CuI (copper(I) iodide), 2D slab; HSEsol; ionisation energy 5.79 eV
TaVO5 (space group Pm); PBEsol; ΔEf -2.55 eV atom⁻¹